{"formula": "orthorhombic Pd4S5F3", "sg": "#44", "case": "at 6 gigapascals", "xc": "PBEsol", "N(E) within ~0.4 eV of EF [states/eV per atom]": 0.632}
{"formula": "rhombohedral Sn3MoS8", "sg": "#166", "case": "-1.2% (0001) biaxial strain", "xc": "PW91", "N(E) within ~0.4 eV of EF [states/eV per atom]": 0.479}
{"formula": "B-phase VO2", "case": "applied [010]–[100] shear of +4.5%", "xc": "PBE", "N(E) within ~0.4 eV of EF [states/eV per atom]": 0.418, "spin polarisation in the vicinity of the Fermi level [%]": 92.57, "maximum local spin moment [Bohr magnetons]": 1.173, "energy difference ΔE with respect to the unstrained lattice [meV/atom]": 4.018, "shear component of the stress tensor [GPa]": 2.510}
{"formula": "trigonal ReMo3S5Se3", "sg": "#156", "case": "-1.6% (0001) biaxial strain", "xc": "PBE", "remark": "doubtful: the cells may be in different spin or electronic states, so their differences needn't come from the stated change", "N(E) within ~0.4 eV of EF [states/eV per atom]": 0.251}
{"formula": "alpha-ZrSi", "xc": "PBEsol", "N(E) within ~0.4 eV of EF [states/eV per atom]": 0.311}
{"formula": "monoclinic ordered W0.5Mo0.5N", "sg": "#9", "case": "-3% (001) biaxial strain", "xc": "r²SCAN", "N(E) within ~0.4 eV of EF [states/eV per atom]": 0.376, "average in-plane stress (σxx + σyy)/2 (tensile > 0) [GPa]": -17.73}
{"formula": "tetragonal AgCo3", "sg": "#139", "case": "non-spin-polarized", "xc": "LDA", "N(E) within ~0.4 eV of EF [states/eV per atom]": 2.480}
{"formula": "Mg10AlAs", "sg": "Amm2", "case": "+1.2% uniaxial strain along [010]", "xc": "RPBE", "N(E) within ~0.4 eV of EF [states/eV per atom]": 0.379}
{"formula": "orthorhombic SnCoCu2Se4", "sg": "#42", "case": "-1.5% [001] uniaxial strain", "xc": "PBEsol", "N(E) within ~0.4 eV of EF [states/eV per atom]": 0.494, "maximum local spin moment [Bohr magnetons]": 1.777, "energy difference ΔE with respect to the unstrained lattice [meV/atom]": 0.586, "uniaxial stress (tension positive) [GPa]": -0.556}
{"formula": "orthorhombic Sn2Ni8ZrBa", "sg": "#65", "case": "-2.25% [100] uniaxial strain", "xc": "PBEsol", "N(E) within ~0.4 eV of EF [states/eV per atom]": 0.966}
{"formula": "orthorhombic Ni6PtFe", "sg": "#63", "case": "+1.5% (010) biaxial strain", "xc": "WC", "N(E) within ~0.4 eV of EF [states/eV per atom]": 1.193, "spin polarisation in the vicinity of the Fermi level [%]": -51.96, "maximum local spin moment [Bohr magnetons]": 2.884}
{"formula": "Co2SnSi", "sg": "Imm2", "case": "-2% biaxial strain in the (100) plane", "xc": "LDA", "N(E) within ~0.4 eV of EF [states/eV per atom]": 0.642}